formula  symmetry  system  functional  remark  surface energy [J/m2]
trigonal AgCu2Sc3TeSe5  P31m, #157  (11-20)-oriented surface  DFT-r2SCAN  -  0.42
trigonal Nb9Ge2Sb  P-3c1, #165  (10-10)-oriented surface  DFT-r2SCAN  -  1.93
rhombohedral As2Te2Se  R-3m, #166  (0001)-oriented surface  r²SCAN+rVV10  -  0.11
monoclinic Cu2Be13Te14  Pm, #6  (011)-oriented surface  DFT-r2SCAN  -  0.46
hexagonal SrBe3O4  P-62c, #190  (10-10)-oriented surface  DFT-r2SCAN  -  1.29
AuHgCd2  I4/mmm  (301) surface  DFT-r2SCAN  -  0.48
orthorhombic Cs2NiTe2  Pnnm, #58  (031)-oriented surface, no spin  r²SCAN+rVV10  -  0.35
tetragonal AgCu2PSe4  I-4, #82  (110)-oriented surface  DFT-r2SCAN  -  0.36
Cr9C7N2  P-6m2  (21-30) surface, no spin  DFT-r2SCAN  -  3.86
tetragonal LiAgGa2S4  I-4, #82  (102)-oriented surface  r²SCAN+rVV10  -  0.70
tetragonal CuAlS2  P-42c, #112  (110)-oriented surface  DFT-r2SCAN  -  0.63
monoclinic TeSe2  C2, #5  (100)-oriented surface  r²SCAN+rVV10  -  0.20
orthorhombic GeTe  Cmc21, #36  (010)-oriented surface  r²SCAN+D4  -  0.30
cubic Y2NiRh  Fm-3m, #225  (110)-oriented surface, no spin  DFT-r2SCAN  -  1.23
rhombohedral Pb2Ce2N2Se3  R-3m, #166  (0001)-oriented surface  DFT-r2SCAN  -  0.35
cubic Mg2Hf3O8  P4332, #212  (110)-oriented surface  DFT-r2SCAN  -  1.36
hexagonal TiTaN2  P63/mmc, #194  (10-12)-oriented surface  DFT-r2SCAN  -  2.02
cubic K2WO3(TeO3)  P213, #198  (100)-oriented surface  DFT-r2SCAN  perhaps lowered by a distortion  0.44
AgHg3  Pm-3m  (110) surface  DFT-r2SCAN  -  0.24
Pb2GeTa4O13  P1  (100) surface  DFT-r2SCAN  -  0.91
Y3Sb5O12  I-43m  (111) surface  DFT-r2SCAN  -  0.89
tetragonal Mn2NiBe  P4/nmm, #129  (211)-oriented surface  DFT-r2SCAN  -  2.27
Y2WN4  Pnma  (112) surface  DFT-r2SCAN  -  1.58
monoclinic SnBNSe  P21, #4  (100)-oriented surface  r²SCAN+rVV10  -  0.15